clean Ru(0001), C atom (in C2H5; bonded to 2 H and C, and to 2 Ru of the surface) of reacted GaEt3 (split into C2H5Ga (on Ru) and 2 × C2H5 (on Ru)), areal coverage of 0.99 per square nanometer; RPBE ΔSCF on r2SCAN+rVV10 geometries (remark: its lab check passed, but had no case like this; other products may be lower); C 1s core-level binding energy (CLBE, Fermi-level reference, aligned to one measured peak) 284.11 eV
amorphous SiO2 surface with OH at an areal density of 4.1 nm⁻², C atom (bonded to 3 H and In; C-In 2.18 Å; one of 2 alike) of intact adsorbed InMe3, areal coverage of 0.69 per square nanometer; PBEsol ΔSCF on r2SCAN+rVV10 geometries (remark: its lab check passed, but had no case like this; one small patch, and a learned potential made the glass; the surface is metastable, as it has a lower form); carbon 1s ionisation energy referred to the adsorbate-free surface's vacuum level after calibration against a single measured line 289.08 eV
clean m-HfO2(001), C atom (in C2H5O; bonded to 3 H and C) of reacted EtOH (split into C2H5O (on Hf) and H (on O)), areal coverage of 0.95 per square nanometer; r2SCAN ΔSCF on r2SCAN+rVV10 geometries (remark: its lab check passed, but had no case like this; the surface is metastable, as it has a lower form; other products may be lower); carbon 1s ionisation energy referred to the adsorbate-free surface's vacuum level after calibration against a single measured line 290.29 eV
β-Si3N4 (0001) with surface densities of 6.0 nm⁻² for NH2 and 6.0 nm⁻² for NH, C atom (in C3H9HfO3; bonded to 3 H and O; one of 3 alike) of the adsorbed product of the step N-H* + Hf(OMe)4 → N-Hf(OMe)3* + MeOH, areal coverage of 0.67 per square nanometer; HSE06 ΔSCF on r2SCAN+rVV10 geometries (remark: its lab check passed, but had no case like this; the product may have lower forms); carbon 1s ionisation energy referred to the adsorbate-free surface's vacuum level after calibration against a single measured line 289.99 eV
adsorbate-free Ge(100) with buckled Ge-Ge dimers in a p(2×2) arrangement, C atom (bonded to H and 2 C; one of 3 alike) of intact adsorbed pyridine, areal coverage of 0.78 per square nanometer; PBEsol ΔSCF on r2SCAN+rVV10 geometries (remark: less sure, as electrons probably drifted into a level that the hole pulls down); carbon 1s ionisation energy referred to the adsorbate-free surface's vacuum level after calibration against a single measured line 290.29 eV
clean Mo(110), C atom (in C6H18HfN3; bonded to 3 H and N; C-N 1.47 Å; one of 5 alike) of the adsorbed product of the step Hf(NMe2)4 → Hf(NMe2)3* + NMe2*, areal coverage of 0.89 per square nanometer; RPBE ΔSCF on r2SCAN+rVV10 geometries (remark: its lab check passed, but had no case like this; the product may have lower forms); C 1s core-level binding energy (CLBE, Fermi-level reference, aligned to one measured peak) 285.57 eV
clean TiN(100) slab, C atom (bonded to H and 2 C; one of 3 alike) of intact adsorbed Pt(MeCp)Me3, areal coverage of 0.86 per square nanometer; RPBE ΔSCF on r2SCAN+rVV10 geometries (remark: its lab check passed, but had no case like this; partly dissociated, with a bond stretched by over 18%); C 1s core-level binding energy (CLBE, Fermi-level reference, aligned to one measured peak) 284.42 eV
Ir(111) with one fcc-bound O atom per four top-layer Ir atoms (2×2 periodicity), C atom (bonded to 3 H and C; 3.7 Å above the adsorbate-free surface's top heavy atom) of intact adsorbed Ru(EtCp)2, areal coverage of 0.98 per square nanometer; RPBE ΔSCF on r2SCAN+rVV10 geometries (remark: its lab check passed, but had no case like this; partly dissociated, with a bond stretched by over 18%; the hole is probably overscreened in this small cell); C 1s core-level binding energy (CLBE, Fermi-level reference, aligned to one measured peak) 285.48 eV